aqueous-phase scission of the hafnium–oxygen bond in Hf(OH)F2-OHf(OH)3 (a molecular model for HfO2) by H3PO4, 3 further explicit waters, etchant at 1 mol/L, a path on which the metal first binds the new group; LC-ωPBE-D3(BJ)/SMD//B3LYP-D4 (remark: this method missed its lab check; the change with temperature is unreliable; the metal has fewer neighbors than in many solids, so may react far more easily than its film; the metal may hold too few waters; ωB97M-V's barriers on metals are below measured ones; forms with a further bridge, which can be much lower, were left out); log10 of the Eyring rate per bond in s⁻¹ (80 °C, 1 mol/L of etchant): 4.7; log10 of the Eyring rate per bond in s⁻¹ (160 °C, 1 mol/L of etchant): 5.7
Pd on Ru's site in amorphous Ru80P20, mean over sites; PBEsol on r2SCAN geometries (remark: not checked against measurements; a learned potential made the glass); substitution energy (against bulk Pd and bulk Ru): 0.08 eV
ferroelectric Pca2_1 Hf0.5Zr0.5O2(001) film sandwiched between O-terminated RuO2(100) electrodes under short-circuit conditions, 8 cation planes thick, ordered alloy, rutile RuO2 strained to fit the film, abrupt single-domain model, polarization counted from cubic fluorite, with 1/2 O added for each outermost cation at its top interface, polarized away from the top interface; RPBE on r2SCAN+rVV10 geometries (remark: not checked against measurements; the film became distorted at an interface; the reference film became distorted at an interface; includes any change in the interface's reconstruction); energy change from the stoichiometric interface (relative to O2 at 0 K, uncorrected): 0.95 eV per O added
SiO2(101) (α-cristobalite, OSiMe3: 2.4 nm⁻², OH: 2.4 nm⁻²), surface O atom (bonded to H and Si, and to In of the adsorbate; 3.4 Å below the adsorbate-free surface's top heavy atom) beside intact adsorbed InCl3, coverage 0.61 per nm²; PBEsol ΔSCF on r2SCAN+rVV10 geometries (remark: its lab check passed, but had no case like this; one of several forms of this termination); core-level O 1s binding energy (from the vacuum level of the adsorbate-free surface, calibrated to one measured line): 538.86 eV; core-level O 1s binding-energy shift (relative to the substrate's own line): 1.64 eV
aqueous cleavage of the Si-O bond of Si(CH=CH2)(CH3)2-OSiH3 (a cluster model of a silylated oxide or low-k film) by OH⁻, 3 further explicit waters, etchant at 1 mol/L, associative path; B3LYP-D4/C-PCM (remark: this method missed its lab check); Gibbs energy rise at 25 °C (between the two points that set ωB97M-V's barrier): 76.3 kJ/mol
molybdenum (Im-3m), random substitution of molybdenum by niobium, 12.0 per 100 lattice sites; DFT (PBEsol); density: 10.3 g/cm³; volume change from the perfect crystal with as many sites (uncertain by 0.5 points or more): 1.7 %
bare Cu(110) surface, ordered monolayer of the thiol C8H18S (R-SH → RS* + ½ H2, R = octyl), 4.46 molecules per nm², 2 per cell; optB88-vdW on rev-vdW-DF2 geometries (remark: not checked against measurements; without the metal adatoms that real thiolates bind; a thicker slab binds a little more weakly); reaction energy per molecule (from the uncoated surface and the gas, negative if favourable): -2.35 eV
the gas-phase protolysis MnCp2 + PH3 → Mn(PH2)Cp + CpH; ωB97M-V//ωB97X-D3(BJ); Eckart tunneling factor at the highest transition state (100 °C): 2.9; Eckart tunneling factor at the highest transition state (200 °C): 1.9; Eckart tunneling factor at the highest transition state (300 °C): 1.5; Eckart tunneling factor at the highest transition state (400 °C): 1.4